MACE-MPA-0 (machine-learned potential) predicts that Ni7 Pt2 (P-62m) has an energy of formation of 0.05 eV/atom.